* clean Si(001)-(2×1) surface with rebonded SB step edges, reaction SiH2Cl2(g) → SiHCl2* + H* (dissociative adsorption) at two neighbouring rebonded atoms at a step's foot (bare Si and bare Si), A = 4.73 nm² per surface cell: rev-vdW-DF2//r²SCAN+rVV10 (remark: r2SCAN+rVV10 missed its lab check on barriers; a structure isn't fully relaxed; its electronic state is in doubt; the steps were kept buckled, though a level form with spins is lower in some methods) barrier for the reverse reaction 1.88 eV
* a Si dangling bond (backed by three C) near the interface of SiO2 on 4H-SiC(11-20), 0.8 Å into the 4H-SiC from interface 1, total charge 0, reaction: Si• + H2 → Si-H + H: r²SCAN+rVV10 (remark: one path at one site in one model; the end is hardly a minimum; the same calculation in HSE06 missed its lab check) reverse energy barrier 0.02 eV, energy of reaction (final minus initial state) 0.64 eV